Computed values

Within PET-OMat-S (machine-learned potential), TaCu in Pnma (remark: without LO-TO splitting) is found to have a highest zone-center phonon of 218 cm⁻¹.
Within r²SCAN, AcAgOS in P4/nmm (remark: without LO-TO splitting) is found to have a highest zone-center phonon of 449 cm⁻¹.